Calculated properties

compound, system, theory, remark, result
pristine AlN(10-10), "surface N atom (bonded to 3 Al, and to Ge of the adsorbate; level with the adsorbate-free surface's top heavy atom) beside reacted GeH4 (split into GeH3 (on N) and H (on Al)), surface concentration Γ = 1.08 nm⁻²", PBEsol ΔSCF on r2SCAN+rVV10 geometries, "its lab check passed, but had no case like this; other products may be lower", "EB(N 1s) (adsorbate-free surface E_vac = 0, calibrated to one experimental line) 402.24 eV; N 1s relative binding energy (substrate line set to zero) 0.89 eV"
clean β-Si3N4(0001) surface, "surface N atom (bonded to 3 Si; 0.4 Å below the adsorbate-free surface's top heavy atom; N-Si 1.72 to 1.90 Å; one of 2 alike) beside reacted SF6 (split into F2S (on N) and 4 × F (on Si)), surface concentration Γ = 0.67 nm⁻²", r2SCAN ΔSCF on r2SCAN+rVV10 geometries, "its lab check passed, but had no case like this; the surface is metastable, as it has a lower form; other products may be lower", "EB(N 1s) (adsorbate-free surface E_vac = 0, calibrated to one experimental line) 402.40 eV; N 1s relative binding energy (substrate line set to zero) -0.24 eV; N 1s initial-state shift vs. the substrate line -0.14 eV; N 1s XPS shift due to final-state effects, measured from the substrate's own peak -0.10 eV"
amorphous HfO2 bearing 6.7 OH groups per square nanometer, "N atom (in C6H16HfN2; bonded to 2 C and Hf; one of 2 alike) of the adsorbed product of the step O-H* + O-Hf(NEtMe)3* → (O)2Hf(NEtMe)2* + HNEtMe (earlier: Hf(NEtMe)4 binds at O-H and loses NEtMe as HNEtMe), surface concentration Γ = 0.84 nm⁻²", r2SCAN ΔSCF on r2SCAN+rVV10 geometries, "its lab check passed, but had no case like this; one small patch, and a learned potential made the glass; the product may have lower forms", "EB(N 1s) (adsorbate-free surface E_vac = 0, calibrated to one experimental line) 401.81 eV"
"SiO2(101) (α-cristobalite, OSiMe3: 2.4 nm⁻², OH: 2.4 nm⁻²)", "N atom (in a molecule with no bond to the surface; bonded to C and Mo; one of 2 alike) of intact adsorbed Mo(NtBu)2(NMe2)2, surface concentration Γ = 0.61 nm⁻²", PBEsol ΔSCF on r2SCAN+rVV10 geometries, "its lab check passed, but had no case like this; one of several forms of this termination", "EB(N 1s) (adsorbate-free surface E_vac = 0, calibrated to one experimental line) 401.49 eV"
"Si(100)-(2×1), with one NH2 and one H on each dimer, and every NH2 on the same side of the row", "surface N atom (bonded to 2 H and Si, and to Al of the adsorbate; donating an H bond to N; 0.1 Å below the adsorbate-free surface's top heavy atom) beside intact adsorbed AlEt3, coverage 0.85 per nm²", HSE06 ΔSCF on r2SCAN+rVV10 geometries, "its lab check passed, but had no case like this", "EB(N 1s) (adsorbate-free surface E_vac = 0, calibrated to one experimental line) 403.18 eV"